First-principles data

Σ5 (210) coincidence site lattice (CSL) boundary in Mo by r2SCAN (CP2K, on a learned potential's structure, f shell: True, mesh ang: 28, transmission mesh ang: 130) => specific grain boundary resistance 0.827 fΩ m²
Ru (10-12) grain boundary with C at interstitial site 1 by LDA (CP2K, on a learned potential's structure, grid ry: 600, mesh ang: 28, transmission mesh ang: 130) => specific grain boundary resistance 0.668 fΩ m²
a Σ5(310) grain boundary in Mo with O in hole 1 by r2SCAN (our DFT code, on a learned potential's structure) => specific grain boundary resistance 1.000 fΩ m²
a (11-23) grain boundary in Ru with O in hole 1 and S in hole 2 and its roomy atom taken out and O for its tight atom by r2SCAN (CP2K, on a learned potential's structure, mesh ang: 28, transmission mesh ang: 130) => specific grain boundary resistance 0.99 fΩ m²